Computed values

Q: What does r²SCAN give for the InLa₂Ge₂ (110) surface [#127]?
A: The surface energy is 0.87 J/m2.

Q: What does PBEsol give for the CoNb₄Si (210) surface [#124] (treated as non-magnetic)?
A: The surface energy is 2.92 J/m2.